Calculated properties

formula & space group & method & result \\
\hline
CaCu$_{4}$Au (21$\bar{3}$1) & P$\bar{6}$m2 & r²SCAN & γ$_{surf}$ 1.3 J m-2 \\
InSn$_{4}$Bi$_{4}$Sb$_{3}$ & P3m1 & r2SCAN+rVV10 & second-largest principal plasma energy ħω_p as a fraction of the largest 0.86; flat-surface solar absorptance 15 %; daylight transmittance at a film thickness of 10 nm 14 %; plasmonic FOM (−Re ε/Im ε) at 633 nm 1.61; optical reflectivity at a wavelength of 633 nm 85 %; reflectance difference between polarizations at 633 nm 3 points \\